Computed values

Zr8Au4Zn3Hg (space group Immm, orthorhombic) by DFT-PBEsol -> cell volume per atom 19 A^3/atom
Mo12IrNiAl2 (space group Pmm2) by DFT (r2SCAN) (remark: doubtful: the average over energy may be far from the value at the Fermi level itself, and can even change the other way) -> electronic DOS in a window of about ±0.4 eV centered on the Fermi energy 0.774 states/eV per atom
GeSiCSn (space group Pmm2, orthorhombic) by MACE-MPA-0 (machine-learned potential) -> ΔE_f 0.4 eV atom⁻¹
NiAg2Zn5 (space group I4/mmm) by MACE-MPA-0 (machine-learned potential) (remark: doubtful: it relaxed to a cell whose proportions differ from the given one's by over 8%) -> ΔE_f -0.1 eV atom⁻¹
Ti6NiAl2 (space group P-62m, hexagonal), neutral Ti vacancy (14-fold site), supercell size: 27 atoms by DFT (r2SCAN) -> electronic DOS in a window of about ±0.4 eV centered on the Fermi energy 1.075 states/eV per atom
MgInVCl6 (space group P312, trigonal) by PET-OMat-S (machine-learned potential) -> compression modulus 18 GPa
Au2CuZn4 (space group R-3m, rhombohedral), neutral Cu vacancy, supercell size: 28 atoms by HISS (remark: doubtful) -> electronic DOS in a window of about ±0.4 eV centered on the Fermi energy 0.205 states/eV per atom
Sn3ZnO4 (space group Amm2), sheet, 1 layer by rVV10 -> cleaving energy 0.4 J/m²
Sr3Bi2O (110) surface (space group Cmcm, orthorhombic), film thickness 7.5 Å by DFT-PBEsol -> theoretical E_g 0.0 eV
RaCd2As2 (11-20) surface (space group P-3m1, trigonal), film thickness 4.5 Å by hybrid DFT (HSE06) -> theoretical minimum direct band gap 1.385 eV
Ca4RhPd3 (space group P4/mmm, tetragonal) by DFT (r2SCAN) -> a-axis length 4.904 Å, lattice parameter c 6.966 Å
KH8N3 (space group C222_1, orthorhombic), P substitutional on N (3-fold site), 8.33% P-doped by hybrid DFT (HSE06) -> theoretical largest energy gap near the Fermi level 3.262 eV, theoretical E_gap (HOMO-LUMO) 3.262 eV
FeCuO3 (0001) surface (space group R-3, rhombohedral), film thickness 9.1 Å by PET-OMat-S+D3(BJ) (machine-learned potential) (remark: not the ground state) -> specific surface energy 1.1 J/m²
Zr3Co2In3 (space group P31m, trigonal), neutral antisite In on the Co sublattice, 24-atom supercell, elemental reference states by PET-OMat-S (machine-learned potential) -> defect formation energy 0.9 eV
UNi4Pt (space group R3m, rhombohedral) by MACE-MPA-0 (machine-learned potential) -> ΔE_f -0.3 eV atom⁻¹
NbAsSe (space group Immm, orthorhombic) by PET-OMat-S (machine-learned potential) -> cell volume per atom 19 A^3/atom
Mg2RhSn (space group P6_3/mmc, hexagonal), Ni substitutional on Rh, 1 of 8 replaced by DFT (r2SCAN) -> ΔE_sub 0.9 eV
TaRu (space group C2/c) by rMS-RPBEl -> theoretical E_g 0.0 eV
ζ-Cu10Sn3 (space group P6_3/m, hexagonal) by HSE12s -> electronic DOS in a window of about ±0.4 eV centered on the Fermi energy 0.173 states/eV per atom
antifluorite Mg2C, Se substitutional on Mg, 3.85% Se-doped by hybrid DFT (HSE06) (remark: doubtful: the cell's symmetry or starting geometry may have kept it from a lower structure) -> a-axis length 5.449 Å, mean dopant–neighbour distance over the 4 closest atoms 2.405 Å, per-atom volume change ΔV/V_0 1.929 %
Ta4SeS (space group Imma, orthorhombic) by r2SCAN+D3(BJ) -> density 12.83 g/cm3, mean NN distance 2.628 Å, a-axis length 4.709 Å, length of lattice vector b 4.717 Å, lattice parameter c 19.45 Å, average bond length from Se to its 5 closest atoms 2.704 Å
HfZrSe3Te (space group C2/m), sheet, 3 layers by r2SCAN+rVV10 -> ionization potential 5.4 eV
K2CuVS4 (space group Fddd, orthorhombic), P substitutional on S, 1 of 16 replaced by DFT-PBEsol -> net spin magnetisation per cell 1 Bohr magnetons, maximum local spin moment 0.254 Bohr magnetons
SrInBF6 (space group P1, triclinic), freestanding sheet, 1L by vdW-DF (remark: doubtful) -> ionization potential 7.3 eV